At the r²SCAN level, Ca2GdIn9 (space group I4/mmm) shows a density of states within about 0.4 eV of the Fermi level of 0.467 states/eV per atom, a spin polarisation near the Fermi level of -1.60 % and a largest spin moment on one atom of 7.165 μB.

According to GGA-PBEsol, FeRh2Te4 (space group P-1) has a density of states within about 0.4 eV of the Fermi level of 0.625 states/eV per atom and a largest spin moment on one atom of 1.451 μB.

According to MS-PBEl, TiCoNiAl (space group P4222) has a density of states within about 0.4 eV of the Fermi level of 0.800 states/eV per atom.

According to GGA-PBEsol, FeZn2 (space group I4/mmm) (spin spiral, turn angle 120°) has a density of states within about 0.4 eV of the Fermi level of 0.794 states/eV per atom, a largest spin moment on one atom of 2.197 μB and an energy relative to the parallel start of 253.5 meV per Fe atom.